- AlPO4 in P63mc: DFT-PBE net moment 0.00 μB per atom
- Li3AlF6 (trilithium hexafluoroaluminate) in R3, No. 146: DFT-HSE06 energy of formation -3.36 eV per atom [experimental value: Li3AlF6 (B): formation enthalpy = -808.7 kcal/mol (298 K)]
- Li4MgAs2 in R3m, No. 160: DFT-HSE06 calculated least direct gap 2.30 eV
- Cr5O12 in Fmm2: r²SCAN+rVV10 density 3.68 g/cm³, energy above competing phases 47 meV/atom, cohesive energy 5.06 eV/atom
- Sr3AsCl3 in Pm-3m, No. 221: DFT-r2SCAN shear modulus 23 GPa, Young's modulus 56 GPa
- Hf2BeB3 in P6_3/mmc, No. 194: DFT-r2SCAN volume 10.5 Å³ per atom
- MgIn2Te4 (magnesium indium telluride) in I-42m, No. 121: r²SCAN+rVV10 calculated excess of a free layer's least direct gap over its band gap 0.03 eV, depth of a free layer's highest filled level below the vacuum's 5.83 eV, step in the vacuum level across a free layer 0.00 eV, calculated excess of a free layer's band gap over the crystal's 0.82 eV, net moment of a free layer 0 μB per nm²
- ClO2F3 in Pnma, No. 62: DFT-r2SCAN net moment 0.00 μB per atom